DFT-PBEsol gives the (11-20) surface plane of TiSiC2 (space group P3m1) (6.5-Å-thick slab) an ionization potential (IP) of 4.31 eV.